Calculated properties

At the r²SCAN level, Sr incorporated on the Ca sublattice (SrCa) (14-fold site) in orthorhombic Ca5MgGa2 (No. 69) (1 in every 20 substituted) shows a D(E) averaged from about 0.4 eV below to about 0.4 eV above E_F of 0.824 states/eV per atom.
According to HSE, Fe3Co4Ni5 (P2/m) has a D(E) averaged from about 0.4 eV below to about 0.4 eV above E_F of 0.313 states/eV per atom, a DOS spin polarization near E_F of -35.94 % and a largest atomic spin magnetic moment of 3.287 μB.
According to HSE, monoclinic Ti8C4O3 (No. 12) has a D(E) averaged from about 0.4 eV below to about 0.4 eV above E_F of 0.318 states/eV per atom.
At the r²SCAN+D3(BJ) level, orthorhombic YScRhPd (No. 44) shows a D(E) averaged from about 0.4 eV below to about 0.4 eV above E_F of 0.536 states/eV per atom.